DFT results

Ag (Fm-3m), (111) ISF, 3% compressive strain normal to the plane, including the work done against the constant normal stress by PBEsol on r²SCAN geometries (remark: not checked against measurements) → fault energy per unit area 35.6 mJ/m²